formula; symmetry; theory; remark; result; experiment
C9H8S3; P2_12_12_1; r²SCAN+rVV10; -; "electron effective mass for density of states calculations 5.5 m_e; conduction-band effective DOS at 300 K 3.2e+20 cm^-3; energy separation to the next conduction band 0.00 eV; effective hole mass 19 m_e; DOS effective mass m*_DOS (holes) 15 m_e; effective DOS Nv (T = 300 K) 1.5e+21 cm^-3"; -
Ag2Fe(BO3)2; P-1; r²SCAN+U; -; "C45 0.3 GPa; C46 -0.6 GPa; C56 3.3 GPa"; -
NaCl-type TmP; -; r2SCAN; -; DOS(EF) 0.078 per eV per atom; -
Ca6AuIn5; Cmmm; r2SCAN; -; "width of the photon-energy range with hyperbolic dispersion 0.00 eV; absorptive part ε2 of the interband dielectric function averaged from 800 to 2500 nm 20"; -
MgIr2Zn3Si2; P3m1; r2SCAN; -; "ε2^inter(0.5 eV) 9.8; ε2^inter(0.75 eV) 13; ε2^inter(1 eV) 6.7; ε2^inter(1.25 eV) 7.3; ε2^inter(1.5 eV) 9.5; ε2^inter(2 eV) 11"; -
Rb4ScPu3S8; R-3m; r²SCAN+rVV10; -; "average net Bader charge per Rb atom 0.79 e; average net Bader charge per Sc atom 1.90 e; average net Bader charge per Pu atom 1.81 e; average net Bader charge per S atom -1.32 e"; -
NbCrB4; P6/mmm; r2SCAN; metallic, and in good metals electrons carry most of the heat; "Pugh's ratio B/G 1.20; longitudinal wave speed cL 9.36 km s⁻¹; sound velocity vT (shear mode) 5.88 km s⁻¹; Debye velocity 6.47 km s⁻¹; Debye temperature (ΘD) 939 K; minimum lattice thermal conductivity 2.8 W/mK"; -
Sr4FeMoO8; C2/m; r²SCAN+U; -; "dE_g/dP -0.5 meV/GPa; computed volume deformation potential of the band gap aV 0.07 eV; computed derivative of the smallest direct gap with respect to ln V 0.06 eV; d(log moment)/d(log volume) 0.12; bulk modulus −V(∂P/∂V) 133 GPa"; -
ScZr2Ru4Ga; R-3m; r2SCAN; -; "unscreened free-electron (Drude) plasma energy 4.07 eV; smallest principal Drude plasma energy ħω_p 3.99 eV; lowest plasmon excitation energy 13.55 eV; solar absorptance at zero transmittance 46 %; visible transmittance T_vis at a film thickness of 10 nm 23 %; width of the photon-energy range with hyperbolic dispersion 0.00 eV"; -
Cs2VH4F10; P2_1/c; r²SCAN+U; -; V/N 14.8 Å³ per atom; -
Pd3PtIn4; R-3m; r2SCAN; -; DOS(EF) 0.32 per eV per atom; -
MnTi2SbO8; Cmmm; r²SCAN+U; -; largest sphere-integrated spin magnetisation 3.36 Bohr magnetons; -
Y3Zn2In9; Immm; r2SCAN; -; "real part of the dielectric constant at a wavelength of 633 nm -8.1; imaginary relative permittivity (2nk) at 633 nm 30"; -
Bi6MoO12; R-3; r2SCAN; -; "average net Bader charge per Bi atom 1.96 e; average net Bader charge per Mo atom 2.86 e; average net Bader charge per O atom -1.22 e"; -
Sc8GeAs5; I-4; r2SCAN; -; "Sc 3d orbital occupancy per atom 1.9; centroid of the occupied Sc 3d PDOS (EF = 0) -2.40 eV; Ge 4s orbital occupancy per atom 1.4; centroid of the occupied Ge 4s PDOS (EF = 0) -8.90 eV; Ge 4p orbital occupancy per atom 3.4; centroid of the occupied Ge 4p PDOS (EF = 0) -2.46 eV"; -
BaIr2In5; Immm; r2SCAN; -; "shear elastic modulus 28.5 GPa; Young modulus 74.2 GPa; Poisson's ratio ν 0.30; density ρ 9.33 g cm⁻³; bulk modulus −V(∂P/∂V) 58.9 GPa; elastic anisotropy index Aᵁ 0.54"; -
Cu5ZnGe; Cmmm; r2SCAN; -; "volume-specific absorption cross-section σ_abs/V of a small sphere in H₂O (400–700 nm) 23 μm²/μm³; volume-specific absorption cross-section σ_abs/V of a small sphere in H₂O (700–1350 nm) 2.6 μm²/μm³"; -
CuGe12Si16P3; P1; r2SCAN; -; "me* along [011] 0.16 m_e; me* at 31° from a 0.58 m_e; electron effective mass along a direction 11° from [1−11] 1.5 m_e"; -
LaMgFe2O6; P1; HSE06; -; largest absolute integrated magnetization in any Fe atomic sphere 3.93 Bohr magnetons; -
C7H8Br2Pd; Pnma; r²SCAN+rVV10; -; "mean atoms-in-molecules (AIM) basin volume for Pd 16.9 Å^3; mean atoms-in-molecules (AIM) basin volume for C 9.2 Å^3; mean atoms-in-molecules (AIM) basin volume for H 6.3 Å^3; mean atoms-in-molecules (AIM) basin volume for Br 36.8 Å^3"; -
Sc2SnSe4; Cmcm; r2SCAN; -; E(VB) − E(VB−1) 0.09 eV; -
GdCoB4; Pbam; r2SCAN; -; "average net Bader charge per Gd atom 1.65 e; average net Bader charge per Co atom 0.33 e; average net Bader charge per B atom -0.49 e"; -
LaVB4; P6/mmm; r2SCAN; -; "free-carrier plasma frequency 3.99 eV; Fermi-surface rms average of vF 5.59 ×10⁵ m/s; ρ0λ product 18.6 ×10⁻¹⁶ Ω m²; plasma frequency along the direction where it is lowest 2.63 eV; largest intraband plasma frequency 4.52 eV; resistivity scaling figure of merit ρλ for the best axis 14.8 ×10⁻¹⁶ Ω m²"; -
TiPd5Sb; P4/mmm; r2SCAN; -; "free-carrier plasma frequency 2.29 eV; Fermi-surface rms average of vF 3.31 ×10⁵ m/s; ρ0λ product 34.0 ×10⁻¹⁶ Ω m²; plasma frequency along the direction where it is lowest 1.82 eV; largest intraband plasma frequency 2.49 eV; resistivity scaling figure of merit ρλ for the best axis 27.1 ×10⁻¹⁶ Ω m²"; -
Li2MnPtO6; C2; r2SCAN; -; DOS(EF) 0.22 per eV per atom; -
Zr6TiGa2; P-62m; r2SCAN; -; V/N 21.1 Å³ per atom; -
Lu3Ni8Al; P6_3/mmc; r2SCAN; -; V/N 13.9 Å³ per atom; -
MgCuP; P6_3mc; r2SCAN; -; bulk modulus B 96 GPa; -
RbNiFeF6; P312; r²SCAN+U; -; computed minimum direct energy gap 3.59 eV; -
La2CoZnN; P4/mmm; r2SCAN; -; "width of the photon-energy range with hyperbolic dispersion 0.00 eV; absorptive part ε2 of the interband dielectric function averaged from 800 to 2500 nm 32"; -
Ba2LaSbO6; Pn-3; r²SCAN shifted to the HSE06 gap; -; "direct absorption onset at α = 10 μm⁻¹ 6.54 eV; α_dir(589 nm) 0.00 per μm; photovoltaic efficiency limit of a 0.5 μm film from direct optical transitions 0.0 %"; -
Ni2TiSn; P6_3/mmc; r2SCAN; -; computed energy gap including spin-orbit interaction 0.00 eV; Ni2TiSn (Heusler, Fm-3m): band gap = 0 eV (a metal, no gap)